According to SevenNet-0 (machine-learned potential), tetragonal TiVCu3In3 [P4mm, no. 99] (remark: doubtful: it relaxed to a cell whose proportions differ from the given one's by over 8%) has a min. optical phonon freq. at Γ (imag. as negative) of 42.77 cm^-1.